Simulation summary

r2SCAN predicts that the triclinic TiAl6NiO12(110) surface (P-1) has a surface energy of 1.69 J m-2.
r2SCAN+rVV10 predicts that the (110) surface of Mg3CdS4 (Pmn21) has a surface energy of 0.69 J m-2.
r2SCAN predicts that the rhombohedral VGaO2(0001) surface (R-3m) has a surface energy of 0.53 J m-2.
r2SCAN predicts that the tetragonal Ir2ScSi2(001) surface (I4/mmm) has a surface energy of 1.59 J m-2.
r2SCAN+rVV10 predicts that the orthorhombic SnAgNaTe2(101) surface (Pnma) has a surface energy of 0.31 J m-2.
r2SCAN predicts that the monoclinic Ta2Sr3O8(11-1) surface (C2/c) has a surface energy of 0.62 J m-2.
r2SCAN gives the (311) surface of Tb4MgNi (F-43m) (no spin) a surface energy of 1.13 J m-2.
r2SCAN predicts that the orthorhombic HfCuCsSe2S(130) surface (Cmcm) has a surface energy of 0.36 J m-2.